First-principles data

At the WC level, an Al atom occupying a Pb lattice site in a sheet of PbO (25% Al substitution) shows a theoretical widest gap near the Fermi level of 1.861 eV and a theoretical gap between filled and empty levels of 0.124 eV. At the DFT-PBE level, a (112̄0)-oriented TlSbPBr surface (space group R3m) (film thickness 6.0 Å) shows an ionization potential of 4.93 eV. At the DFT-PBE level, MgSnO₂ (space group P2₁/m) shows a volume of 17.0 Å³/atom. At the SevenNet-0 (machine-learned potential) level, TiNbN₂ (space group P6̄m2) (remark: without LO-TO splitting) shows a highest zone-center phonon of 598 cm-1. According to DFT-PBE, the (110) surface of Co2CrSi (space group Fm-3m) (4.0 Å film) has a theoretical band gap of 0.00 eV. According to hybrid DFT (HSE06), the (11-20) surface of ScInN2 (space group P3m1) (7.1 Å film) has an ionization potential of 5.23 eV. According to DFT-PBE, YInSc₂Al₂N₆ (space group C2) (remark: doubtful) has an electron effective mass of 0.52 m_e. According to DFT (LDA), a (001)-oriented LiCoAs surface (space group P4/nmm) (film thickness 6.1 Å) (remark: doubtful: it includes the strain energy of another functional's geometry) has a surface energy of 0.64 J/m2. At the BLYP level, FePtNi₂ (space group Imma) shows a magnetic moment of 1.15 μB/atom. At the DFT (LDA) level, the (100) surface of orthorhombic NiGe (space group Pnma) (7.9 Å film) shows a work function of 4.62 eV. Experiment gives undoped ZrO2 (phase not stated) a band gap of 5.8 eV (indirect). According to HSE06@PBE, a neutral O-site vacancy in ZrO₂ (space group Pbcn) (24-atom simulation cell) has a theoretical widest gap near the Fermi level of 3.713 eV and a theoretical gap between filled and empty levels of 1.994 eV. According to HSE06@PBE, Ba₆SiGeO₁₀ (space group I4̄2m) has a theoretical widest gap near the Fermi level of 4.707 eV and a theoretical gap between filled and empty levels of 4.707 eV.